Relaxed structures from a DFT study of these cases:
- an O vacancy with added H and F near the interface of amorphous SiO2 on amorphous InGaZnO4
- an O vacancy near the interface of amorphous SiO2 on amorphous InGaZnO4

They can include metastable forms and reference structures, such as a clean host or a free molecule. Learned potentials proposed many of the starting structures, and made any amorphous part.

A periodic cell (FGa20HIn20O149Si35Zn20, charge +2), relaxed in r2SCAN:
246
Lattice="11 0 0 0 11 0 0 0 26.3236" pbc="T T T"
O 6.89 4.551 0.001
Si 9.334 10.101 0.11
O 4.758 10.293 0.106
O 7.642 9.97 0.207
O 9.786 0.565 0.469
O 6.743 1.904 0.452
Zn 0.47 5.81 0.547
O 1.569 7.495 0.525
Zn 8.87 2.165 0.584
O 4.665 3.756 0.607
Ga 6.299 0.162 0.745
O 2.182 2.512 0.754
In 5.41 5.808 0.918
O 2.108 10.417 0.853
O 9.565 6.062 0.973
O 6.608 7.508 1.17
O 10.03 9.062 1.184
In 8.613 7.604 1.837
Ga 0.94 8.769 1.866
Zn 3.041 3.886 1.974
O 9.106 3.297 2.137
In 1.952 1.022 2.221
O 1.115 4.771 2.176
O 6.084 10.801 2.523
O 4.33 5.434 2.705
Zn 4.671 9.385 2.693
Ga 10.747 3.644 2.832
O 2.799 8.47 2.825
O 0.04 7.546 3.116
O 6.023 2.862 3.206
O 0.769 10.26 3.188
O 0.507 2.057 3.329
Zn 7.888 2.54 3.366
O 3.556 10.947 3.391
O 3.191 2.564 3.482
O 8.166 8.55 3.633
Ga 5.573 4.534 3.802
Zn 0.873 5.955 3.825
Zn 3.712 7.01 3.766
Zn 7.522 10.338 3.805
O 7.046 5.635 3.903
In 5.095 1.212 4.055
Ga 2.304 9.806 4.135
O 8.596 0.925 4.159
O 5.171 8.255 4.335
O 10.428 4.582 4.475
In 10.676 0.643 4.624
Zn 6.879 7.417 4.823
In 9.953 8.226 4.765
O 2.438 6.174 4.982
Ga 2.599 2.206 5.193
In 8.458 4.945 5.337
O 6.335 10.93 5.31
O 1.737 0.593 5.459
O 4.81 4.618 5.492
O 7.328 3.192 5.616
O 2.532 9.017 5.731
O 10.069 9.994 5.767
O 8.586 6.96 5.854
O 4.285 1.872 5.974
Zn 5.207 9.382 5.976
O 0.14 7.113 6.134
In 7.989 1.237 6.291
O 10.158 1.929 6.255
Zn 10.926 3.72 6.251
Ga 3.196 5 6.303
O 1.934 3.553 6.35
Ga 1.864 7.501 6.489
Ga 5.707 3.511 6.739
O 6.276 8.002 7.079
O 9.508 4.796 7.285
In 2.105 10.535 7.275
O 2.84 6.319 7.53
Ga 9.919 6.692 7.483
O 4.264 10.158 7.493
O 6.214 1.854 7.614
Ga 4.618 0.942 7.737
O 6.652 4.89 7.742
Zn 10.012 9.937 7.694
O 7.963 10.739 7.904
O 4.106 3.942 7.953
Ga 7.496 8.932 8.069
Zn 10.525 1.756 8.247
O 1.601 8.695 8.225
H 4.13 8.206 8.254
O 9.212 8.241 8.279
O 0.381 0.054 8.416
O 2.865 1.3 8.414
O 8.659 2.228 8.414
Ga 2.48 3.109 8.444
Zn 5.865 6.553 8.43
Ga 8.051 3.976 8.586
O 0.664 3.317 8.832
O 0.245 6.275 8.837
O 4.313 7.784 9.112
Ga 7.168 1.202 9.234
In 2.131 7.046 9.414
Ga 10.757 4.728 9.648
O 5.192 0.623 9.687
Zn 5.065 3.818 9.799
O 6.907 8.893 9.841
O 6.806 3.123 9.899
O 8.924 4.962 9.907
Zn 0.985 9.709 9.966
In 4.934 9.58 10.096
O 3.263 3.211 10.307
O 6.15 5.992 10.51
In 3.228 1.162 10.836
F 3.393 5.918 10.767
O 2.945 10.113 10.819
O 10.396 10.35 10.842
O 7.781 0.562 10.871
O 1.401 8.058 11.142
In 8.487 9.526 11.091
Ga 7.911 5.795 11.244
O 0.506 4.981 11.334
O 9.734 2.56 11.385
Zn 2.031 3.818 11.633
Ga 4.912 6.545 11.746
O 8.923 7.274 11.708
Ga 10.575 0.961 11.757
O 1.301 1.743 11.825
In 7.691 2.525 11.772
O 4.806 8.386 12.036
O 5.677 2.47 12.345
In 0.218 6.883 12.395
Zn 10.361 3.901 12.628
O 7.634 4.556 12.581
In 2.675 8.972 12.774
O 3.549 1.075 12.971
O 7.649 9.416 13.036
O 4.566 5.474 13.184
O 9.898 0.102 13.335
O 2.253 6.81 13.378
O 5.885 0.054 13.518
Si 5.048 1.454 13.484
O 2.353 4.084 13.508
Zn 8.574 7.8 13.644
O 10.477 8.44 13.633
Ga 5.785 9.135 13.592
O 10.222 5.543 13.676
O 1.353 10.32 13.73
Zn 7.868 0.186 13.879
Si 3.057 5.497 13.945
In 1.825 1.865 13.992
In 6.095 4.001 14.027
O 8.138 2.104 14.051
O 10.798 2.658 14.076
Si 10.813 9.958 14.092
O 6.505 7.54 14.301
O 4.054 9.175 14.484
O 5.077 2.364 14.792
Si 9.441 2.541 14.969
Si 9.745 5.462 15.225
O 8.605 6.652 15.386
O 9.072 4.029 15.514
O 3.364 5.588 15.52
O 6.389 5.173 15.608
Si 6.931 6.65 15.607
O 10.327 10.055 15.647
O 2.054 1.99 15.959
Si 4.023 9.659 16.071
O 9.716 1.557 16.209
O 0.007 5.701 16.169
O 5.38 10.529 16.213
O 2.716 10.504 16.448
O 7.869 10.788 16.378
Si 9.477 0.015 16.634
O 6.574 7.397 16.981
Si 2.428 0.973 17.13
O 4.359 3.692 17.069
Si 3.545 5.065 17.051
O 4.161 8.432 17.09
Si 6.482 0.154 17.209
O 6.268 1.745 17.38
O 2.049 4.9 17.664
Si 0.546 5.494 17.677
Si 5.21 7.475 17.871
O 3.751 1.367 17.996
Si 4.925 2.482 17.956
O 4.421 6.078 17.968
O 1.218 0.876 18.191
O 9.867 10.746 18.161
O 0.549 6.982 18.313
O 10.538 4.53 18.499
O 6.465 10.476 18.674
Si 10.876 0.682 19.044
O 10.045 2.05 19.279
O 5.723 8.048 19.301
O 5.326 3.045 19.425
O 2.593 8.082 19.613
Si 10.312 3.556 19.775
Si 1.148 7.359 19.754
Si 5.861 9.578 19.878
O 4.336 9.95 20.291
O 0.234 0.002 20.45
O 3.108 3.968 20.442
O 0.161 8.371 20.533
O 1.342 5.999 20.591
O 0.638 3.49 20.681
Si 4.691 3.827 20.678
O 9.093 4.098 20.717
O 5.24 5.346 20.856
Si 3.328 8.823 20.861
Si 1.765 4.538 21.106
O 6.716 9.76 21.229
Si 0.602 9.714 21.34
O 4.063 7.668 21.748
O 2.181 9.595 21.699
O 4.963 3.01 22.046
Si 5.011 6.396 22.067
Si 8.822 3.952 22.306
O 6.486 6.931 22.421
O 7.541 3.02 22.575
O 1.92 4.668 22.706
O 10.831 9.816 22.735
Si 6.745 10.352 22.76
O 6.064 0.817 22.861
O 8.902 8.026 22.869
Si 6.104 2.413 23.014
O 10.174 3.412 23.009
O 8.544 5.394 23.071
O 8.324 10.59 23.086
Si 7.849 6.873 23.24
O 4.367 5.561 23.331
Si 9.432 9.471 23.415
O 6.076 9.358 23.827
Si 2.922 5.049 23.899
O 5.77 2.848 24.549
Si 10.586 3.429 24.578
O 2.352 6.342 24.722
O 0.752 2.344 24.848
O 2.983 3.702 24.822
O 7.563 6.926 24.852
O 9.695 9.439 25.004
O 2.842 9.091 25.092
O 3.001 0.918 25.171
O 10.917 4.92 25.176
O 9.142 3.166 25.317
Si 2.261 2.372 25.453
In 8.717 5.261 25.618
In 6.174 8.46 25.626
Si 2.759 7.57 25.699
Si 3.159 10.467 25.924
Si 5.961 3.209 26.11
O 4.312 7.269 26.171

A periodic cell (FGa20HIn20O149Si35Zn20), relaxed in r2SCAN:
246
Lattice="11 0 0 0 11 0 0 0 26.3236" pbc="T T T"
Si 9.318 10.086 0.103
O 4.764 10.318 0.058
O 7.627 9.986 0.177
O 9.778 0.563 0.388
O 6.739 1.911 0.424
O 1.557 7.506 0.514
Zn 8.865 2.156 0.608
O 4.649 3.761 0.588
Zn 0.478 5.806 0.553
Ga 6.289 0.175 0.74
O 2.175 2.523 0.738
O 2.122 10.448 0.834
In 5.407 5.816 0.941
O 9.581 6.057 0.98
O 6.65 7.485 1.153
O 10.004 9.068 1.192
In 8.643 7.573 1.911
Ga 0.924 8.75 1.905
Zn 3.021 3.899 1.988
O 9.074 3.304 2.137
In 1.952 1.03 2.22
O 1.103 4.775 2.17
O 6.079 10.801 2.507
O 4.305 5.435 2.697
Zn 4.662 9.386 2.717
Ga 10.724 3.649 2.826
O 2.739 8.475 2.83
O 10.971 7.529 3.11
O 6.004 2.88 3.165
O 0.753 10.26 3.18
O 0.468 2.045 3.281
Zn 7.875 2.563 3.423
O 3.555 10.947 3.374
O 3.164 2.557 3.47
O 8.143 8.544 3.672
Ga 5.573 4.548 3.794
Zn 3.685 7.019 3.762
Zn 7.504 10.335 3.812
O 7.041 5.661 3.901
Zn 0.841 5.956 3.85
In 5.096 1.225 4.044
O 8.588 0.913 4.149
Ga 2.288 9.837 4.151
O 5.144 8.253 4.309
O 10.418 4.582 4.464
In 10.664 0.647 4.619
In 9.935 8.234 4.804
Zn 6.851 7.42 4.881
O 2.423 6.178 4.969
Ga 2.599 2.208 5.198
O 6.31 10.925 5.301
O 1.742 0.581 5.434
In 8.447 4.948 5.35
O 4.806 4.621 5.478
O 7.329 3.173 5.562
O 2.57 9.023 5.732
O 10.087 10.005 5.789
O 8.59 6.954 5.893
O 4.287 1.876 5.964
Zn 5.161 9.389 5.964
O 0.142 7.105 6.137
O 10.16 1.934 6.246
Zn 10.93 3.726 6.248
In 7.99 1.223 6.297
O 1.931 3.555 6.337
Ga 3.187 5.003 6.29
Ga 1.861 7.52 6.499
Ga 5.703 3.503 6.72
O 6.265 7.987 7.004
O 9.516 4.779 7.29
In 2.113 10.545 7.284
O 2.818 6.309 7.522
Ga 9.916 6.687 7.497
O 4.277 10.16 7.53
O 6.23 1.859 7.595
Ga 4.632 0.954 7.742
O 6.684 4.878 7.694
Zn 10.006 9.949 7.722
O 4.122 3.96 7.942
O 7.953 10.728 7.913
Ga 7.482 8.913 8.021
Zn 10.543 1.766 8.239
H 4.099 8.123 8.228
O 1.612 8.686 8.216
O 9.204 8.245 8.295
O 0.395 0.061 8.421
O 2.882 1.317 8.41
O 8.668 2.207 8.425
Zn 5.861 6.53 8.376
Ga 2.502 3.127 8.464
Ga 8.068 3.962 8.571
O 0.678 3.315 8.844
O 0.218 6.278 8.864
O 4.314 7.73 9.091
Ga 7.165 1.194 9.252
In 2.117 7.024 9.418
O 5.225 0.634 9.684
Ga 10.761 4.714 9.664
Zn 5.088 3.918 9.79
O 6.881 8.851 9.792
O 6.806 3.124 9.884
O 8.922 4.933 9.92
In 4.912 9.572 10.024
Zn 1.023 9.722 9.965
O 3.299 3.228 10.316
O 6.128 5.941 10.5
In 3.269 1.176 10.842
F 3.374 5.91 10.814
O 2.95 10.127 10.812
O 10.41 10.334 10.829
O 7.808 0.569 10.909
In 8.501 9.479 10.983
Ga 7.904 5.797 11.228
O 1.406 8.062 11.151
O 0.523 4.978 11.348
O 9.759 2.568 11.398
Zn 2.077 3.848 11.636
Ga 10.593 0.954 11.712
In 7.709 2.585 11.741
Ga 4.911 6.546 11.743
O 8.946 7.255 11.699
O 1.317 1.742 11.841
O 4.809 8.385 12.038
O 5.702 2.472 12.366
In 0.203 6.888 12.383
Zn 10.428 3.881 12.646
O 7.62 4.584 12.594
In 2.683 8.973 12.759
O 7.637 9.403 12.93
O 3.574 1.072 12.995
O 4.566 5.5 13.217
O 9.933 0.115 13.322
O 2.233 6.812 13.409
Si 5.071 1.463 13.508
O 2.364 4.085 13.527
O 5.911 0.065 13.555
Zn 7.908 0.221 13.597
Zn 8.566 7.821 13.618
O 10.468 8.444 13.647
Ga 5.798 9.151 13.559
O 10.228 5.531 13.683
O 1.366 10.318 13.768
In 1.825 1.833 13.983
O 8.153 2.104 14.034
In 6.088 4.026 14.02
Si 3.051 5.506 13.959
O 10.815 2.66 14.125
Si 10.818 9.961 14.095
O 6.558 7.608 14.359
O 4.074 9.185 14.494
O 5.093 2.382 14.812
Si 9.433 2.53 14.974
Si 9.747 5.446 15.223
O 8.63 6.647 15.415
O 9.063 4.019 15.528
O 3.354 5.599 15.542
O 6.384 5.205 15.608
Si 6.962 6.667 15.63
O 10.319 10.061 15.648
O 2.08 1.971 15.957
Si 4.041 9.657 16.072
O 9.682 1.552 16.23
O 0.018 5.668 16.169
O 5.374 10.552 16.251
O 2.727 10.482 16.487
O 7.874 10.738 16.491
Si 9.471 0.004 16.647
O 6.61 7.379 17.031
Si 2.453 0.966 17.131
O 4.367 3.702 17.084
Si 3.552 5.074 17.062
O 4.19 8.422 17.087
Si 6.485 0.159 17.241
O 6.293 1.758 17.396
O 2.06 4.905 17.693
Si 0.55 5.482 17.675
Si 5.228 7.472 17.882
O 3.775 1.368 18
Si 4.942 2.487 17.953
O 4.426 6.081 17.992
O 1.259 0.899 18.216
O 9.925 10.728 18.163
O 0.532 6.976 18.306
O 10.548 4.519 18.507
O 6.418 10.512 18.723
Si 10.91 0.675 19.044
O 10.064 2.034 19.288
O 5.711 8.057 19.322
O 5.332 3.046 19.43
O 2.572 8.086 19.613
Si 1.128 7.359 19.745
Si 10.321 3.541 19.777
Si 5.838 9.584 19.904
O 4.312 9.942 20.333
O 3.109 3.982 20.442
O 0.266 -0.001 20.457
O 0.14 8.37 20.527
O 1.324 6 20.583
O 0.643 3.488 20.692
Si 4.691 3.82 20.68
O 9.09 4.073 20.706
O 5.256 5.332 20.864
Si 3.309 8.801 20.876
Si 1.764 4.547 21.107
O 6.704 9.759 21.247
Si 0.59 9.703 21.348
O 4.041 7.634 21.743
O 2.161 9.553 21.728
O 4.948 2.989 22.04
Si 5.013 6.383 22.072
Si 8.81 3.94 22.296
O 6.479 6.94 22.411
O 7.527 3.007 22.556
O 1.921 4.696 22.701
O 10.809 9.816 22.734
O 8.893 8.021 22.841
Si 6.733 10.343 22.781
O 6.054 0.809 22.878
Si 6.092 2.407 23.017
O 10.156 3.403 23.007
O 8.532 5.391 23.021
O 8.313 10.583 23.101
Si 7.847 6.864 23.227
O 4.375 5.548 23.333
Si 9.416 9.455 23.421
O 6.068 9.335 23.83
Si 2.92 5.062 23.904
O 5.76 2.864 24.538
Si 10.574 3.437 24.579
O 2.362 6.365 24.711
O 0.747 2.355 24.829
O 2.974 3.71 24.807
O 7.573 6.914 24.833
O 9.68 9.39 25.004
O 2.995 0.933 25.135
O 2.838 9.104 25.081
O 10.914 4.933 25.156
O 9.139 3.174 25.329
Si 2.253 2.379 25.446
In 6.188 8.46 25.648
In 8.711 5.266 25.651
Si 2.758 7.589 25.706
Si 3.162 10.488 25.909
Si 5.949 3.218 26.107
O 4.309 7.285 26.18
O 6.875 4.561 26.309

A periodic cell (FGa20HIn20O149Si35Zn20, charge +2), relaxed in r2SCAN:
246
Lattice="11 0 0 0 11 0 0 0 26.3236" pbc="T T T"
O 6.88 4.527 0.004
Si 9.323 10.085 0.126
O 4.731 10.26 0.124
O 7.629 9.941 0.206
O 6.722 1.869 0.427
O 9.758 0.544 0.526
O 1.552 7.457 0.518
Zn 8.835 2.147 0.602
O 4.654 3.723 0.6
Zn 0.443 5.777 0.567
Ga 6.283 0.132 0.75
O 2.183 2.479 0.767
In 5.388 5.778 0.904
O 2.066 10.378 0.852
O 9.533 6.029 0.981
O 6.559 7.498 1.178
O 10.008 9.027 1.191
In 8.567 7.578 1.818
Ga 0.926 8.728 1.849
Zn 3.027 3.848 1.993
In 1.918 0.987 2.226
O 9.06 3.247 2.183
O 1.088 4.712 2.175
O 6.074 10.758 2.525
O 4.331 5.376 2.697
Zn 4.687 9.33 2.681
Ga 10.724 3.58 2.828
O 2.83 8.415 2.805
O 0.069 7.485 3.091
O 6.005 2.781 3.202
O 0.766 10.182 3.212
O 0.446 1.973 3.321
O 3.531 10.929 3.34
Zn 7.876 2.451 3.432
O 3.128 2.56 3.539
O 8.166 8.492 3.644
Ga 5.577 4.464 3.783
Zn 0.886 5.896 3.829
Zn 3.748 6.957 3.757
Zn 7.458 10.255 3.835
O 7.033 5.586 3.914
In 5.052 1.163 4.078
Ga 2.334 9.746 4.1
O 8.576 0.811 4.208
O 5.191 8.2 4.337
O 10.445 4.518 4.476
In 10.663 0.545 4.646
In 9.976 8.177 4.724
Zn 6.888 7.361 4.864
O 2.47 6.104 4.967
Ga 2.567 2.179 5.251
In 8.466 4.88 5.315
O 6.263 10.856 5.326
O 1.702 0.567 5.494
O 4.809 4.51 5.468
O 7.362 3.126 5.579
O 2.689 9.017 5.705
O 8.643 6.883 5.832
O 10.143 9.884 5.83
O 4.22 1.749 5.993
Zn 5.152 9.282 6.037
O 0.206 7.059 6.067
Zn 10.915 3.63 6.213
In 7.935 1.144 6.304
O 10.156 1.855 6.254
Ga 3.251 4.995 6.343
Ga 1.942 7.49 6.414
O 1.926 3.537 6.497
Ga 5.774 3.55 6.768
O 6.311 7.978 7.087
O 9.561 4.704 7.278
In 2.183 10.524 7.281
Ga 9.967 6.584 7.401
O 3.052 6.439 7.469
O 6.208 1.887 7.589
O 4.299 10.106 7.634
Ga 4.651 0.931 7.748
O 6.713 4.927 7.691
Zn 10.497 9.48 7.698
O 4.156 4.005 7.941
O 7.837 10.748 7.936
O 1.466 8.65 8.045
Ga 7.578 8.911 8.064
Zn 10.371 1.471 8.18
O 9.263 8.118 8.254
O 2.893 1.296 8.421
O 8.657 2.207 8.415
Ga 2.6 3.101 8.435
Zn 5.698 6.58 8.388
O 0.461 10.986 8.472
Ga 8.06 3.966 8.59
O 0.401 6.124 8.689
O 0.703 3.174 9.14
Ga 7.152 1.183 9.247
In 2.195 7.124 9.34
O 4.315 7.539 9.605
O 5.21 0.629 9.685
Ga 10.725 4.806 9.705
O 6.903 8.86 9.808
O 6.844 3.109 9.88
O 8.908 5.032 9.873
In 4.869 9.543 9.86
H 0.762 2.657 9.986
Zn 5.144 3.927 9.969
Zn 1.004 9.837 10.139
O 3.322 3.221 10.289
O 6.085 5.811 10.491
F 3.103 5.757 10.813
O 2.917 10.16 10.766
O 7.769 0.591 10.898
In 3.298 1.188 10.855
O 10.331 10.408 10.856
O 1.37 8.087 11.073
In 8.421 9.559 11.098
Ga 7.849 5.82 11.227
O 9.729 2.61 11.373
O 0.469 5.026 11.367
Ga 4.748 6.747 11.396
Zn 2.159 4.037 11.596
O 1.285 1.797 11.691
O 8.836 7.309 11.7
Ga 10.549 1.004 11.792
In 7.683 2.532 11.794
O 4.801 8.526 12.056
O 5.628 2.534 12.264
In 0.214 6.954 12.403
Zn 10.302 3.973 12.629
O 7.66 4.573 12.57
In 2.724 9.026 12.768
O 3.527 1.158 12.986
O 4.535 5.693 13.02
O 7.632 9.499 13.048
O 9.913 0.165 13.37
O 2.211 6.926 13.392
Si 5.043 1.559 13.472
O 2.399 4.201 13.482
O 5.871 0.162 13.561
Zn 8.527 7.848 13.643
O 10.423 8.49 13.604
Ga 5.772 9.208 13.583
O 10.207 5.612 13.679
O 1.351 10.32 13.678
Zn 7.856 0.232 13.924
In 5.993 4.208 13.897
Si 3.099 5.639 13.891
In 1.844 2.042 13.956
O 8.169 2.136 14.029
O 10.814 2.721 14.046
Si 10.819 9.99 14.082
O 6.54 7.659 14.362
O 4.062 9.239 14.51
O 5.068 2.544 14.722
Si 9.456 2.58 14.954
Si 9.743 5.511 15.232
O 8.614 6.697 15.422
O 9.098 4.064 15.512
O 3.445 5.667 15.464
O 6.382 5.248 15.553
Si 6.942 6.716 15.629
O 10.351 10.074 15.645
O 2.071 2.049 15.93
Si 4.034 9.72 16.088
O 9.746 1.585 16.183
O 0.013 5.75 16.166
O 5.391 10.591 16.233
O 7.889 10.828 16.391
O 2.724 10.563 16.463
Si 9.504 0.046 16.624
O 4.4 3.756 17.038
Si 3.579 5.123 17.002
O 6.59 7.42 17.027
Si 2.438 1.044 17.113
O 4.179 8.496 17.113
Si 6.501 0.199 17.225
O 6.291 1.793 17.373
O 2.075 4.933 17.589
Si 0.573 5.524 17.66
Si 4.949 2.546 17.931
Si 5.214 7.522 17.887
O 3.763 1.445 17.976
O 4.413 6.13 17.962
O 9.9 10.781 18.149
O 1.229 0.968 18.179
O 0.592 7 18.319
O 10.578 4.553 18.495
O 6.467 10.524 18.694
Si 10.897 0.725 19.035
O 10.041 2.077 19.286
O 5.719 8.087 19.324
O 5.352 3.106 19.403
O 2.619 8.101 19.644
Si 10.326 3.583 19.77
Si 1.173 7.376 19.767
Si 5.867 9.615 19.895
O 4.346 9.984 20.333
O 0.271 0.025 20.43
O 3.115 3.985 20.413
O 0.177 8.39 20.534
O 1.355 6.015 20.608
O 0.648 3.5 20.681
Si 4.698 3.859 20.661
O 9.115 4.136 20.721
O 5.229 5.382 20.863
Si 3.341 8.85 20.895
Si 1.778 4.545 21.098
O 6.735 9.776 21.242
Si 0.609 9.74 21.335
O 2.181 9.616 21.723
O 4.069 7.695 21.792
O 4.969 3.028 22.022
Si 5.01 6.412 22.09
Si 8.831 3.965 22.305
O 6.489 6.936 22.446
O 7.542 3.04 22.56
O 1.94 4.641 22.698
O 10.813 9.851 22.717
O 6.062 0.833 22.849
Si 6.739 10.365 22.773
O 8.904 8.04 22.893
Si 6.104 2.429 22.994
O 10.169 3.403 23.019
O 8.556 5.401 23.091
O 8.312 10.603 23.126
O 4.371 5.559 23.348
Si 7.856 6.881 23.258
Si 9.434 9.491 23.427
O 6.052 9.377 23.836
Si 2.925 5.027 23.901
O 5.766 2.859 24.53
Si 10.576 3.404 24.59
O 2.331 6.315 24.712
O 2.975 3.679 24.827
O 0.744 2.321 24.864
O 7.563 6.928 24.871
O 9.722 9.462 25.013
O 2.821 9.063 25.094
O 2.987 0.889 25.184
O 10.903 4.896 25.19
O 9.134 3.135 25.33
Si 2.255 2.348 25.462
In 8.704 5.236 25.61
In 6.144 8.445 25.619
Si 2.74 7.538 25.69
Si 3.134 10.436 25.934
Si 5.949 3.185 26.099
O 4.294 7.237 26.155

A periodic cell (FGa20HIn20O149Si35Zn20, charge +2), relaxed in r2SCAN:
246
Lattice="11 0 0 0 11 0 0 0 26.3236" pbc="T T T"
O 6.902 4.561 0.018
Si 9.329 10.114 0.103
O 7.634 9.992 0.19
O 4.709 10.301 0.193
O 6.728 1.917 0.408
O 9.772 0.58 0.468
Zn 0.485 5.816 0.527
O 1.573 7.499 0.526
Zn 8.855 2.182 0.579
O 4.656 3.782 0.576
Ga 6.292 0.181 0.73
O 2.16 2.532 0.735
O 2.043 10.426 0.846
In 5.431 5.825 0.915
O 9.587 6.059 0.989
O 6.664 7.502 1.167
O 10.027 9.077 1.177
Zn 3.053 3.903 1.948
In 8.663 7.598 1.897
Ga 0.932 8.794 1.861
O 9.111 3.295 2.146
In 1.923 1.05 2.206
O 1.131 4.795 2.168
O 6.099 10.851 2.515
Zn 4.644 9.433 2.61
O 4.346 5.454 2.687
Ga 10.755 3.676 2.819
O 2.745 8.499 2.813
O 10.994 7.573 3.116
O 6.05 2.904 3.195
O 0.742 10.282 3.217
O 0.506 2.089 3.341
O 3.541 10.976 3.331
O 3.198 2.58 3.443
Zn 7.91 2.559 3.409
Zn 3.714 7.042 3.713
O 8.186 8.585 3.673
Ga 5.608 4.58 3.783
Zn 0.891 6.003 3.806
Zn 7.475 10.348 3.836
O 7.075 5.699 3.892
In 5.087 1.244 4.001
Ga 2.305 9.851 4.125
O 8.591 0.921 4.206
O 5.163 8.295 4.23
O 10.439 4.642 4.447
In 10.686 0.664 4.646
Zn 6.864 7.462 4.829
In 9.984 8.295 4.805
O 2.453 6.236 4.959
Ga 2.601 2.257 5.164
In 8.497 5.012 5.318
O 6.266 10.936 5.314
O 1.76 0.628 5.455
O 4.845 4.683 5.466
O 7.383 3.257 5.591
O 2.65 9.093 5.725
O 4.302 1.909 5.911
O 8.629 7.008 5.887
Zn 5.07 9.365 5.913
O 10.145 10.033 5.864
O 10.198 1.995 6.238
Zn 10.966 3.783 6.205
O 0.197 7.178 6.159
In 8.01 1.277 6.295
O 1.94 3.625 6.264
Ga 3.212 5.044 6.288
Ga 1.937 7.58 6.471
Ga 5.744 3.578 6.702
O 6.215 7.981 6.935
O 9.537 4.825 7.294
In 2.1 10.612 7.294
O 2.954 6.423 7.491
Ga 9.957 6.731 7.489
O 4.297 10.165 7.545
Ga 4.675 0.983 7.622
O 6.251 1.927 7.558
O 6.64 4.901 7.809
Zn 10.02 9.973 7.819
O 4.108 4.021 7.881
Ga 7.467 8.915 7.903
O 7.952 10.735 7.875
Zn 10.601 1.843 8.199
O 1.621 8.768 8.209
O 2.959 1.344 8.336
Zn 5.664 6.625 8.336
O 9.169 8.247 8.298
O 8.697 2.205 8.382
O 0.402 0.13 8.498
Ga 2.586 3.128 8.53
Ga 8.104 3.969 8.563
O 0.757 3.354 8.86
O 0.271 6.322 8.86
Ga 7.193 1.194 9.213
In 2.177 7.114 9.38
O 5.352 0.569 9.577
O 4.304 7.499 9.575
O 6.746 8.795 9.62
Zn 5.223 4.039 9.697
Ga 10.819 4.762 9.665
In 4.738 9.535 9.684
O 6.872 3.062 9.908
O 8.968 4.867 9.952
Zn 1.041 9.79 10.013
O 3.484 3.245 10.277
O 6.079 5.792 10.481
O 10.187 10.021 10.636
O 2.965 10.289 10.738
O 7.914 0.525 10.882
In 3.713 1.256 10.927
F 3.101 5.782 10.871
In 8.322 9.083 10.917
Ga 7.814 5.638 11.218
O 1.453 8.126 11.163
H 0.758 2.057 11.33
Ga 9.734 0.597 11.433
O 9.809 2.42 11.363
O 0.561 4.937 11.354
Ga 4.746 6.732 11.386
Zn 2.321 3.973 11.667
O 8.757 7.127 11.69
O 1.606 1.985 11.799
In 7.604 2.518 11.836
O 5.525 2.035 12.098
O 4.768 8.488 12.058
In 0.362 6.83 12.439
Zn 10.546 3.789 12.601
O 7.476 4.472 12.607
In 2.742 9.101 12.741
O 7.56 9.334 12.869
O 3.538 0.862 13.129
O 4.564 5.723 13.061
O 9.771 10.969 13.212
Si 5.052 1.353 13.522
O 2.415 4.262 13.537
O 2.244 6.978 13.48
O 10.207 5.483 13.605
Zn 8.52 7.753 13.607
O 10.43 8.372 13.553
Ga 5.747 9.076 13.593
O 1.256 10.348 13.681
O 5.91 10.993 13.767
Zn 7.847 0.054 13.876
O 8.166 2.001 13.943
Si 3.114 5.668 13.937
In 1.722 1.593 13.972
In 5.9 4.274 14.015
Si 10.725 9.896 14.002
O 10.819 2.561 14.059
O 6.585 7.634 14.461
O 4.028 9.156 14.542
O 5.173 2.494 14.623
Si 9.419 2.481 14.896
Si 9.767 5.401 15.168
O 9.066 3.973 15.425
O 8.672 6.619 15.4
O 3.538 5.691 15.499
O 10.231 10.018 15.552
O 6.433 5.222 15.671
Si 7.02 6.683 15.712
O 2.13 1.902 15.892
O 0.044 5.612 16.104
Si 4.012 9.609 16.128
O 9.668 1.51 16.154
O 5.312 10.546 16.314
O 7.828 10.739 16.408
O 2.688 10.421 16.546
Si 9.439 10.974 16.598
O 4.385 3.683 16.992
Si 3.626 5.093 17.016
Si 2.442 0.943 17.128
O 6.693 7.38 17.119
O 4.23 8.366 17.115
Si 6.461 0.144 17.254
O 6.271 1.744 17.379
O 2.114 4.934 17.588
Si 0.587 5.463 17.619
Si 4.926 2.497 17.931
Si 5.28 7.444 17.934
O 3.749 1.386 17.993
O 4.509 6.032 18.007
O 9.9 10.718 18.105
O 1.211 0.931 18.167
O 0.543 6.953 18.257
O 10.611 4.479 18.456
O 6.465 10.49 18.731
Si 10.873 0.677 19.005
O 10.026 2.031 19.259
O 5.314 3.091 19.389
O 5.733 8.045 19.372
O 2.568 8.048 19.596
Si 10.338 3.533 19.745
Si 1.111 7.339 19.712
Si 5.841 9.585 19.92
O 4.298 9.936 20.288
O 3.111 4.029 20.428
O 0.235 10.987 20.403
O 0.123 8.363 20.478
O 1.268 5.982 20.562
O 0.657 3.452 20.669
Si 4.692 3.857 20.657
O 9.122 4.104 20.675
Si 3.294 8.797 20.845
O 5.275 5.361 20.86
Si 1.747 4.543 21.094
Si 0.568 9.697 21.3
O 6.671 9.781 21.282
O 4.028 7.651 21.743
O 2.139 9.558 21.68
O 4.956 3.014 22.01
Si 5.005 6.403 22.068
Si 8.822 3.966 22.261
O 6.458 6.975 22.447
O 7.538 3.034 22.52
O 1.904 4.697 22.693
O 10.793 9.828 22.69
Si 6.715 10.38 22.805
O 6.047 0.849 22.894
O 8.88 8.048 22.861
Si 6.101 2.448 22.991
O 10.161 3.425 22.99
O 8.536 5.411 23.005
O 8.297 10.609 23.12
Si 7.846 6.877 23.222
O 4.363 5.553 23.321
Si 9.414 9.489 23.411
Si 2.916 5.049 23.888
O 6.035 9.404 23.882
O 5.78 2.924 24.516
Si 10.572 3.438 24.559
O 2.369 6.336 24.737
O 0.735 2.348 24.828
O 2.973 3.69 24.791
O 7.581 6.915 24.839
O 9.704 9.455 24.997
O 2.84 9.094 25.103
O 2.986 0.915 25.178
O 10.911 4.93 25.159
O 9.132 3.181 25.308
Si 2.242 2.372 25.436
In 8.726 5.276 25.636
In 6.216 8.45 25.64
Si 2.77 7.572 25.708
Si 3.13 10.47 25.943
Si 5.957 3.236 26.088
O 4.327 7.289 26.185
